Simulation summary

Formula  Space group  System  Functional  Remark  Result  expt.
GaAl5P3As3  P3m1  -2% biaxial strain in the (0001) plane  PBEsol  -  lowest zone-center optical phonon frequency (negative if imaginary) 46.82 cm⁻¹; mean high-frequency relative permittivity 9.258; mean long-wavelength refractive index 3.043; optical birefringence (extraordinary minus ordinary) 0.040  -
GaAl2P3  Imm2  -  PBE0@PBE  -  theoretical min. direct gap 3.270 eV  -
3R-tungsten disulfide  -  -  SevenNet-l3i5+D3(BJ) (machine-learned potential)  -  Voigt–Reuss–Hill shear modulus 32.97 GPa; Hill Young's modulus E<sub>H</sub> 84.49 GPa; E − E_2H -3.06 meV/atom; Poisson's ratio ν<sub>H</sub> in the Hill approximation 0.281  WS2 (P63/mmc): Young's modulus 302.4 GPa (monolayer)
Hf<sub>2</sub>SnGeO<sub>8</sub>  Immm  -0.5% biaxial strain in the (100) plane  PBE  -  mean atomic volume 12 Å3/atom  -
CaCu5-type LaCo5  P6/mmm  +1% biaxial strain in the (0001) plane  vdW-DF2  -  net spin moment 1.1 μ_B/atom  unstrained LaCo5 (CaCu5 type, P6/mmm): saturation moment per atom 1.18 μB
Zr2N2S  P63/mmc  -1.5% uniaxial strain along [1-100]  LDA  -  lowest zone-center optical phonon frequency (negative if imaginary) 74.41 cm⁻¹; mean high-frequency relative permittivity 9.840; mean long-wavelength refractive index 3.137  -
Nb<sub>3</sub>Mo<sub>3</sub>C<sub>2</sub>N<sub>4</sub>  P-3m1  -  PBE  doubtful: it includes the strain energy of another functional's geometry  E<sub>form</sub> -0.4 eV atom⁻¹  -
InGaAlP<sub>3</sub>  Cm  Cm order with 57% unlike pairs  PET-OMAD-S+D3(BJ) (machine-learned potential)  -  ΔE relative to the Cm ordered structure (71% unlike pairs) 9.029 meV/atom  -